Calculated properties

Compound & Case & Theory & Remark & Result \\
\hline
clean Si(111)-2×2 with adatoms & reaction PH2C(CH3)3(g) → PHC(CH3)3* + H* (dissociative adsorption; PHC(CH3)3 goes to the Si rest atom and H to the Si adatom) at an adatom and the nearest rest atom (bare Si and bare Si), 1.54 nm² cell & r²SCAN+rVV10 & this method missed its lab check on barriers; the path was followed in a higher electronic state & transition state energy with respect to the isolated reactants -0.89 eV; reverse barrier height Eb,rev 1.20 eV \\
a-Si:H (10% H, H12Si108 cell) & reaction Si-H + H2S → Si-SH + H2 of one molecule with one Si-H bond, at one typical 1.49 Å bond, attacked Si bonded to 1 H and 3 Si, leaving H bonded to 1 Si & r²SCAN+rVV10 & barely checked against measurements; a learned potential made the glass; other bonds change too; some cells of the glass have a lower form; probably about 0.2 eV too low, to judge by coupled cluster on molecules & energy of the transition state with respect to the separated reactants (free molecule and glass) 2.00 eV \\
a-SiC:H with 42 at.% H (modeled as Si40C44H60) & reaction Si-H + CH3OH → Si-OCH3 + H2 of one molecule with one Si-H bond, minimum encountered when sampling such bonds & PBE0-D3(BJ) on r²SCAN+rVV10 geometries & barely checked against measurements; the glass is a bond-switching model; probably about 0.2 eV too low, to judge by coupled cluster on molecules & energy of the transition state with respect to the separated reactants (free molecule and glass) 1.13 eV \\
non-crystalline As2Se3 & reaction As-Se + NH3 → As-NH2 + H-Se of one molecule with one As-Se bond, at a typical As–Se–As linkage of 100°, breaking bond 2.42 Å, target As bonded to 3 Se, leaving Se to 2 As & r²SCAN on r²SCAN+rVV10 geometries & barely checked against measurements; a learned potential made the glass; probably about 0.2 eV too low, to judge by coupled cluster on molecules & energy of the transition state with respect to the separated reactants (free molecule and glass) 1.68 eV; barrier height from the molecule's lowest-energy configuration adjacent to the bond 1.16 eV \\
non-crystalline ZnSnO3 & reaction Zn-O + H2O → Zn-OH + H-O of one molecule with one Zn-O bond, Zn–O scission at a site chosen as representative, 2.06 Å bond, target Zn bound to 4 O, leaving-group O shared by 3 Zn and 1 Sn at 86°, 109° and 118° to the cleaved bond & PBE0-D3(BJ) on r²SCAN+rVV10 geometries & barely checked against measurements; a learned potential made the glass; other bonds change too; probably about 0.2 eV too low, to judge by coupled cluster on molecules; the search is unsure in glasses with a metal & energy of the transition state with respect to the separated reactants (free molecule and glass) 1.12 eV \\
low quartz SiO2(0001) with 9.7 F per square nanometre & etch step (*O)2SiF2 + Cl(g) → (*O)SiClF2 + *O• (Cl• breaking the Si-O back bond, from the Si side), simulation cell with a 1.44 nm² cross-section parallel to the surface & r²SCAN+rVV10 & this method missed its lab check on barriers; semilocal DFT tends to lower or remove radicals' barriers; without the halogen atom's spin-orbit coupling & TS energy relative to separated reactants 1.21 eV \\
amorphous GeS2 & reaction S-S + H2O → S-OH + H-S of one molecule with one S-S bond, at one 2.06 Å bond picked as typical, with the attacked S bonded to 1 S and 1 Ge, and the leaving S to 1 S and 1 Ge at an angle of 102° to the bond & PBE0-D3(BJ) on r²SCAN+rVV10 geometries & barely checked against measurements; a learned potential made the glass; probably about 0.2 eV too low, to judge by coupled cluster on molecules; the highest of 2 saddles & energy of the transition state with respect to the separated reactants (free molecule and glass) 2.89 eV; barrier height from the molecule's lowest-energy configuration adjacent to the bond 3.16 eV \\
non-crystalline Y2Si2O7 & reaction Si-O + NH3 → Si-NH2 + H-O of one molecule with one Si-O bond, one site selected for a low-lying product, d(Si–O) = 1.65 Å, attacked Si with 4 O neighbors, leaving O with 1 Si and 2 Y, ∠ at O = 92° and 122° from this bond & r²SCAN+rVV10 & barely checked against measurements; a learned potential made the glass; other bonds change too; probably about 0.2 eV too low, to judge by coupled cluster on molecules; the search is unsure in glasses with a metal & energy of the transition state with respect to the separated reactants (free molecule and glass) 2.07 eV \\